Simulation summary

atomic F/IrO2(110), clean surface, adsorbate surface density 0.83 × 10¹⁸ m⁻² by r2SCAN+rVV10 (remark: the thin slab distorts) -> shortest bond from adsorbate F to surface Ir 1.90 Å
atomic F adsorbed on Ir(111) precovered with 7.8 O per nm², 1.03 nm² cell by rev-vdW-DF2 -> shortest F–Ir bond length between adsorbate and surface 1.96 Å